The (001) surface of Co4LaB4 [P4_2/n, no. 86] (3.8 Å film) was studied in WC (remark: doubtful: it includes the strain energy of another functional's geometry), where its surface energy equals 2.89 J/m².
Within BEEF-vdW, the (10-10) surface of Ni3Pt [R-3m, no. 166] (6.8 Å film) (remark: doubtful: it includes the strain energy of another functional's geometry) is found to have a surface energy of 1.88 J/m².
The (11-20) surface of VNiGa [P63/mmc] (4.1 Å film) was studied in HSEsol+SOC (remark: doubtful: it includes the strain energy of another functional's geometry), where its surface energy equals 2.02 J/m².
Within HSE06, the (100) surface of CuAg2Mg [I-4m2, no. 119] (3.9 Å film) (remark: doubtful: it includes the strain energy of another functional's geometry) is found to have a surface energy of 0.96 J/m².
Within r2SCAN+D4, the (101) surface of GaCu2La2 [P4/mbm, no. 127] (7.0 Å film) is found to have a surface energy of 1.14 J/m².
The (11-20) surface of Nb2CP [P63/mmc] (6.5 Å film) was studied in MACE-MPA-0 (machine-learned potential), where its surface energy equals 2.10 J/m².
Within HSE12s, the (010) surface of Cu2GeTe3 [Imm2, no. 44] (6.3 Å film) (remark: doubtful: it includes the strain energy of another functional's geometry) is found to have a surface energy of 0.26 J/m².
The (010) surface of Bi3TeSe3 [P2_1/m, no. 11] (10.1 Å film) was studied in r2SCAN, where its surface energy equals 0.22 J/m².
The (001) surface of Mn2Rb3Br7 [I4/mmm, no. 139] (13.6 Å film) was studied in r2SCAN (remark: not the ground state), where its surface energy equals 0.09 J/m².
Within PBEsol, the (10-10) surface of Zn3Cu2AuHf3 [P-62m, no. 189] (6.0 Å film) is found to have a surface energy of 2.39 J/m².
The (110) surface of BaScAgS2Se [Cmcm] (11.5 Å film) was studied in HISS (remark: doubtful: it includes the strain energy of another functional's geometry), where its surface energy equals 0.41 J/m².
Within r2SCAN, the (101) surface of Ga6Y [P4/nbm, no. 125] (11.6 Å film) is found to have a surface energy of 0.90 J/m².
The (010) surface of ordered Ga0.2Al0.8As0.2Sb0.8 [Imm2, no. 44] (10.7 Å film) was studied in r2SCAN+rVV10, where its surface energy equals 0.79 J/m².
Within HSE06, the (11-20) surface of ScYCS [P6_3mc, no. 186] (5.3 Å film) is found to have a surface energy of 1.72 J/m².
Within r2SCAN, the (001) surface of Al2Ni2Co [I4/mmm, no. 139] (14.4 Å film) is found to have a surface energy of 2.48 J/m².
The (010) surface of Rh5Cr [Cmmm, no. 65] (16.8 Å film) was studied in r2SCAN+rVV10 (remark: doubtful: it includes the strain energy of another functional's geometry), where its surface energy equals 2.85 J/m².
Within HISS, the (11-20) surface of InZr4GeN2 [P-6m2, no. 187] (4.9 Å film) (remark: doubtful: it includes the strain energy of another functional's geometry) is found to have a surface energy of 1.76 J/m².
The (010) surface of Ag3AuS2 [Ibam] (19.0 Å film) was studied in r2SCAN+D3(BJ)-ATM, where its surface energy equals 0.43 J/m².
The (11-20) surface of Pd3Mo [R-3m, no. 166] (8.2 Å film) was studied in MS-B86bl (remark: doubtful: it includes the strain energy of another functional's geometry), where its surface energy equals 1.95 J/m².
The (001) surface of MgTi4O8 [F-43m] (8.4 Å film) was studied in PET-OMat-S (machine-learned potential), where its surface energy equals 0.65 J/m².
Within r2SCAN, the (101) surface of MnTa4Si [P4/mcc, no. 124] (3.9 Å film) is found to have a surface energy of 2.61 J/m².
Within LAK, the (110) surface of Al2Os [I4/mmm, no. 139] (8.9 Å film) (remark: doubtful: it includes the strain energy of another functional's geometry) is found to have a surface energy of 2.06 J/m².
Within vdW-DF-C09, the (001) surface of Mn4CaGe6 [I-42m, no. 121] (13.1 Å film) (remark: doubtful: it includes the strain energy of another functional's geometry) is found to have a surface energy of 1.66 J/m².
The (101) surface of Ba2Ag6As5 [I4/mmm] (4.5 Å film) was studied in r2SCAN, where its surface energy equals 0.55 J/m².
The (010) surface of ScPd6Ga2 [C2/m] (4.5 Å film) was studied in HSE06 (remark: doubtful: it includes the strain energy of another functional's geometry), where its surface energy equals 1.11 J/m².
The (100) surface of Zn2AuMg [I-4m2, no. 119] (10.1 Å film) was studied in rev-vdW-DF2 (remark: doubtful: it includes the strain energy of another functional's geometry), where its surface energy equals 1.04 J/m².
The (110) surface of IrV2Ti [Ama2, no. 40] (9.8 Å film) was studied in PET-OMAD-S (machine-learned potential), where its surface energy equals 2.89 J/m².
The (11-20) surface of Ga2Ru3V3 [R3m, no. 160] (8.4 Å film) was studied in r2SCAN, where its surface energy equals 2.41 J/m².
Within PBEsol, the (110) surface of CrMo [Pm-3m, no. 221] (8.4 Å film) is found to have a surface energy of 3.24 J/m².
The (100) surface of Sc3SiSe [P2_1/m, no. 11] (14.9 Å film) was studied in mBEEF (remark: doubtful: it includes the strain energy of another functional's geometry), where its surface energy equals 0.77 J/m².
Within MACE-MPA-0 (machine-learned potential), the (11-20) surface of delta-Al3Pd2 (6.3 Å film) is found to have a surface energy of 1.20 J/m².
The (11-20) surface of NiCo2Fe [R3m, no. 160] (4.9 Å film) was studied in HSE06 (remark: doubtful: it includes the strain energy of another functional's geometry), where its surface energy equals 1.90 J/m².